When a C atom (bonded to 2 H, N and C; one of 6 alike) of intact adsorbed Ta(NtBu)(NEt2)3 on pristine (001) facet of C54-type TiSi2 (adsorbed at a surface density of 0.64 × 10¹⁴ per cm²) is calculated with PBEsol ΔSCF on r2SCAN+rVV10 geometries (remark: its lab check passed, but had no case like this; the thin slab distorts; the surface is metastable, as it has a lower form; partly dissociated, with a bond stretched by over 18%; at best metastable, as a reacted form is lower; a bond of the surface opens), the C 1s core-level binding energy relative to EF (calibrated against one experimental peak) is 285.59 eV.

We ran HSE06 ΔSCF on r2SCAN+rVV10 geometries on a C atom (in a molecule with no bond to the surface; bonded to 3 H and C; one of 2 alike) of intact adsorbed Ru(EtCp)2 on clean (100) surface of MgO (adsorbed at a surface density of 0.71 × 10¹⁴ per cm²) (remark: its lab check passed, but had no case like this) and found that its C 1s core-level binding energy (CLBE, from the surface's pre-adsorption vacuum level, aligned to one measured peak) is 289.51 eV.

We ran r2SCAN ΔSCF on r2SCAN+rVV10 geometries on a C atom (in CH3; bonded to 3 H, and to 2 Cu of the surface) of the adsorbed product of the step AlMe3 → AlMe2* + Me* on clean Cu(110) surface (adsorbed at a surface density of 0.93 × 10¹⁴ per cm²) (remark: its lab check passed, but had no case like this; the product may have lower forms) and found that its C 1s core-level binding energy relative to EF (calibrated against one experimental peak) is 283.46 eV.

When a C atom (in C5H5; bonded to H and 2 C, and to Ir of the surface; one of 5 alike) of reacted MgCp2 (split into C5H5Mg (on Ir) and C5H5 (on Ir)) on clean Ir(111) surface (adsorbed at a surface density of 0.98 × 10¹⁴ per cm²) is calculated with PBEsol ΔSCF on r2SCAN+rVV10 geometries (remark: its lab check passed, but had no case like this; other products may be lower), the C 1s core-level binding energy relative to EF (calibrated against one experimental peak) is 284.31 eV.

When a C atom (in C6H18N3Ti; bonded to 3 H and N; one of 6 alike) of the adsorbed product of the step Ti(NMe2)4 → Ti(NMe2)3* + NMe2* on bare InP(110) (coverage 0.68 per nm²) is calculated with HSE06 ΔSCF on r2SCAN+rVV10 geometries (remark: its lab check passed, but had no case like this; the product may have lower forms), the C 1s core-level binding energy (CLBE, from the surface's pre-adsorption vacuum level, aligned to one measured peak) is 290.71 eV.

When a C atom (in C2H6Ga; bonded to 2 H, C and Ga) of the adsorbed product of the step O-GaEt2* → O-GaHEt* + CH2=CH2 (earlier: GaEt3 binds at O-H and loses Et as C2H6) on α-cristobalite SiO2(101) with 4.9 single silanols per nm² (coverage 0.61 per nm²) is calculated with PBEsol ΔSCF on r2SCAN+rVV10 geometries (remark: its lab check passed, but had no case like this; the product may have lower forms), the C 1s core-level binding energy (CLBE, from the surface's pre-adsorption vacuum level, aligned to one measured peak) is 289.64 eV.

When a C atom (in C2H3O2, which has no bond to the surface; bonded to 3 H and C) of reacted acetic acid (split into C2H3O2 (with no bond to the surface) and H (on N)) on NH2/H-terminated AlN(10-10) (one NH2 on each top-layer Al, one H on each top-layer N) (adsorbed at a surface density of 1.08 × 10¹⁴ per cm²) is calculated with r2SCAN ΔSCF on r2SCAN+rVV10 geometries (remark: its lab check passed, but had no case like this; other products may be lower), the C 1s core-level binding energy (CLBE, from the surface's pre-adsorption vacuum level, aligned to one measured peak) is 289.15 eV.

When a C atom (in a molecule with no bond to the surface; bonded to 2 H, N and C; one of 4 alike) of intact adsorbed Hf(NEtMe)4 on hydroxylated α-Al2O3(0001), with 15.3 bridging OH per nm² (coverage 0.73 per nm²) is calculated with HSE06 ΔSCF on r2SCAN+rVV10 geometries (remark: its lab check passed, but had no case like this), the C 1s core-level binding energy (CLBE, from the surface's pre-adsorption vacuum level, aligned to one measured peak) is 290.12 eV.

When a C atom (in C4H10AlO; bonded to 3 H and Al) of the adsorbed product of the step O-H* + AlMe2(OiPr) → O-AlMe(OiPr)* + CH4 on hydroxylated hexagonal La2O3(0001), with 10.0 OH per nm² (coverage 0.83 per nm²) is calculated with r2SCAN ΔSCF on r2SCAN+rVV10 geometries (remark: its lab check passed, but had no case like this; one of several forms of this termination; the surface is metastable, as it has a lower form; the product may have lower forms; a little less sure, as it converged slowly), the C 1s core-level binding energy (CLBE, from the surface's pre-adsorption vacuum level, aligned to one measured peak) is 287.65 eV.

We ran PBEsol ΔSCF on r2SCAN+rVV10 geometries on a C atom (in a molecule with no bond to the surface; bonded to O and Mo; one of 6 alike) of intact adsorbed Mo(CO)6 on a-HfO2 with OH coverage of 6.7 nm⁻² (adsorbed at a surface density of 0.84 × 10¹⁴ per cm²) (remark: its lab check passed, but had no case like this; one small patch, and a learned potential made the glass; less sure, as electrons probably drifted into a level that the hole pulls down) and found that its C 1s core-level binding energy (CLBE, from the surface's pre-adsorption vacuum level, aligned to one measured peak) is 292.48 eV.

When a C atom (in C4H10O2P; bonded to 2 H and 2 C; one of 2 alike) of reacted BuPO3H2 (split into C4H10O2P (on W) and OH (on W)) on bare W(110) (coverage 0.67 per nm²) is calculated with PBEsol ΔSCF on r2SCAN+rVV10 geometries (remark: its lab check passed, but had no case like this; other products may be lower), the C 1s core-level binding energy relative to EF (calibrated against one experimental peak) is 284.53 eV.

We ran PBEsol ΔSCF on r2SCAN+rVV10 geometries on a C atom (bonded to 3 H and Si; one of 3 alike) of intact adsorbed SiMe3Cl on bare GaN(10-10) (coverage 1.01 per nm²) (remark: its lab check passed, but had no case like this; at best metastable, as a reacted form is lower) and found that its C 1s core-level binding energy (CLBE, from the surface's pre-adsorption vacuum level, aligned to one measured peak) is 289.66 eV.

We ran PBEsol ΔSCF on r2SCAN+rVV10 geometries on a C atom (bonded to 3 H and C; one of 3 alike) of intact adsorbed NEt3 on hydroxylated monoclinic ZrO2(-111), with 4.5 bridging OH per nm² (coverage 0.75 per nm²) (remark: its lab check passed, but had no case like this) and found that its C 1s core-level binding energy (CLBE, from the surface's pre-adsorption vacuum level, aligned to one measured peak) is 289.99 eV.

We ran PBEsol ΔSCF on r2SCAN+rVV10 geometries on a C atom (in C4H10N; bonded to 2 H, N and C; one of 2 alike) of reacted Hf(NEt2)4 (split into C12H30HfN3 (on O) and C4H10N (on Mo)) on p(2×1)-O/Mo(110) (0.5 ML, threefold hollow) (adsorbed at a surface density of 0.55 × 10¹⁴ per cm²) (remark: its lab check passed, but had no case like this; other products may be lower) and found that its C 1s core-level binding energy relative to EF (calibrated against one experimental peak) is 285.16 eV.

When a C atom (in C4H10N; bonded to 2 H, N and C; one of 2 alike) of the adsorbed product of the step SiH2(NEt2)2 → SiH2(NEt2)* + NEt2* on wurtzite (B4) ZnO with a bare (10-10) surface (adsorbed at a surface density of 0.75 × 10¹⁴ per cm²) is calculated with r2SCAN ΔSCF on r2SCAN+rVV10 geometries (remark: its lab check passed, but had no case like this; the product may have lower forms), the C 1s core-level binding energy (CLBE, from the surface's pre-adsorption vacuum level, aligned to one measured peak) is 290.19 eV.

We ran r2SCAN ΔSCF on r2SCAN+rVV10 geometries on a C atom (in C6H18N3Si; bonded to 3 H and N; 4.7 Å above the adsorbate-free surface's top heavy atom; one of 5 alike) of reacted SiH(NMe2)3 (split into C6H18N3Si (on Pd) and H (on Pd)) on clean Pd(111) surface (adsorbed at a surface density of 0.95 × 10¹⁴ per cm²) (remark: its lab check passed, but had no case like this; other products may be lower; the hole is probably overscreened in this small cell; a charge-transfer final state, so the main line may lie higher) and found that its C 1s core-level binding energy relative to EF (calibrated against one experimental peak) is 286.10 eV.

When a C atom (bonded to 3 H and N; C-N 1.48 Å; one of 4 alike) of intact adsorbed ZrCp(NMe2)3 on β-Si3N4 (0001) surface without adsorbates (adsorbed at a surface density of 0.67 × 10¹⁴ per cm²) is calculated with HSE06 ΔSCF on r2SCAN+rVV10 geometries (remark: its lab check passed, but had no case like this; the surface is metastable, as it has a lower form; partly dissociated, with a bond stretched by over 18%), the C 1s core-level binding energy (CLBE, from the surface's pre-adsorption vacuum level, aligned to one measured peak) is 290.70 eV.

We ran r2SCAN ΔSCF on r2SCAN+rVV10 geometries on a C atom (bonded to O and 2 C; one of 2 alike) of intact adsorbed acetylacetone (enol) on pristine anatase TiO2(101) (adsorbed at a surface density of 0.86 × 10¹⁴ per cm²) (remark: less sure, as electrons probably drifted into a level that the hole pulls down) and found that its C 1s core-level binding energy (CLBE, from the surface's pre-adsorption vacuum level, aligned to one measured peak) is 293.17 eV.

We ran HSE06 ΔSCF on r2SCAN+rVV10 geometries on a C atom (in a molecule with no bond to the surface; bonded to H, 2 C and Co; one of 5 alike) of intact adsorbed CoCp(CO)2 on a-InGaZnO4 with OH coverage of 6.9 nm⁻² (adsorbed at a surface density of 0.86 × 10¹⁴ per cm²) (remark: its lab check passed, but had no case like this; one small patch, and a learned potential made the glass; the surface is metastable, as it has a lower form) and found that its C 1s core-level binding energy (CLBE, from the surface's pre-adsorption vacuum level, aligned to one measured peak) is 290.31 eV.

When a C atom (in C3H9Si; bonded to 3 H and Si; one of 3 alike) of the adsorbed product of the step SiMe3(NMe2) → SiMe3* + NMe2* on bare Rh(111) (coverage 1.01 per nm²) is calculated with PBEsol ΔSCF on r2SCAN+rVV10 geometries (remark: its lab check passed, but had no case like this; the product may have lower forms), the C 1s core-level binding energy relative to EF (calibrated against one experimental peak) is 283.25 eV.

When a C atom (bonded to H and 2 C, and to 2 Co of the surface) of intact adsorbed CoCp2 on bare Co(0001) (coverage 1.19 per nm²) is calculated with PBEsol ΔSCF on r2SCAN+rVV10 geometries (remark: its lab check passed, but had no case like this; partly dissociated, with a bond stretched by over 18%; at best metastable, as a reacted form is lower), the C 1s core-level binding energy relative to EF (calibrated against one experimental peak) is 284.64 eV.

When a C atom (bonded to 2 C and N, and to C of the surface) of intact adsorbed aniline on unterminated 4H-SiC(11-20) surface (adsorbed at a surface density of 0.93 × 10¹⁴ per cm²) is calculated with PBEsol ΔSCF on r2SCAN+rVV10 geometries, the C 1s core-level binding energy (CLBE, from the surface's pre-adsorption vacuum level, aligned to one measured peak) is 292.10 eV and the C 1s binding energy shift relative to the substrate peak is 3.99 eV.

When a C atom (in C2F3O2; bonded to 2 O and C) of reacted CF3COOH (split into C2F3O2 (on Cu) and H (on O)) on clean (111) surface of Cu2O (adsorbed at a surface density of 0.81 × 10¹⁴ per cm²) is calculated with PBEsol ΔSCF on r2SCAN+rVV10 geometries (remark: its lab check passed, but had no case like this; another termination may be more stable; the surface is metastable, as it has a lower form; includes a rearrangement of the slab; other products may be lower; less sure, as electrons probably drifted into a level that the hole pulls down), the C 1s core-level binding energy (CLBE, from the surface's pre-adsorption vacuum level, aligned to one measured peak) is 292.94 eV.

When a C atom (in C3H9Si; bonded to 3 H and Si; one of 3 alike) of the adsorbed product of the step Ge-H* + SiMe3(NMe2) → Ge-SiMe3* + HNMe2 on Ge(111) with a full monolayer of H, one bound to each top Ge atom (adsorbed at a surface density of 0.80 × 10¹⁴ per cm²) is calculated with PBEsol ΔSCF on r2SCAN+rVV10 geometries (remark: its lab check passed, but had no case like this; the product may have lower forms), the C 1s core-level binding energy (CLBE, from the surface's pre-adsorption vacuum level, aligned to one measured peak) is 288.76 eV.

When a C atom (in C2H5Zn; bonded to 3 H and C) of the adsorbed product of the step O-H* + ZnEt2 → O-ZnEt* + C2H6 on hydroxylated rutile SnO2(110), 4.7 OH_t and 4.7 OH_b per nm² (adsorbed at a surface density of 0.78 × 10¹⁴ per cm²) is calculated with r2SCAN ΔSCF on r2SCAN+rVV10 geometries (remark: its lab check passed, but had no case like this; the product may have lower forms), the C 1s core-level binding energy (CLBE, from the surface's pre-adsorption vacuum level, aligned to one measured peak) is 289.46 eV.

We ran PBEsol ΔSCF on r2SCAN+rVV10 geometries on a C atom (bonded to O and Co; one of 2 alike) of intact adsorbed dicobalt hexacarbonyl tert-butylacetylene on bare, distorted (100) surface of cubic TaN (adsorbed at a surface density of 0.65 × 10¹⁴ per cm²) (remark: its lab check passed, but had no case like this; the thin slab distorts; the surface is metastable, as it has a lower form; a lower magnetic state wasn't used; partly dissociated, with a bond stretched by over 18%; the slab is probably too thin, so it may be 0.4 eV off) and found that its C 1s core-level binding energy relative to EF (calibrated against one experimental peak) is 286.13 eV.

We ran r2SCAN ΔSCF on r2SCAN+rVV10 geometries on a C atom (bonded to H and 2 C, and to Si of the surface; one of 2 alike) of intact adsorbed phenol on clean Si(100)-p(2×2) with buckled dimers (adsorbed at a surface density of 0.85 × 10¹⁴ per cm²) and found that its C 1s core-level binding energy (CLBE, from the surface's pre-adsorption vacuum level, aligned to one measured peak) is 289.38 eV.